Simulation summary

According to OFR2, Zr3Ta3NiGe2 (P-62m) (remark: doubtful: it includes the strain energy of another functional's geometry) has a mixing enthalpy with respect to P-62m Zr6NiGe2 and P-62m Ta6NiGe2 of 110.1 meV/atom.